Compound, Symmetry, System, Theory, Energy of substitution [eV]
MgYCu4, F-43m, "Pt substituting for Cu, 1 in 16", DFT (PBEsol), -1.4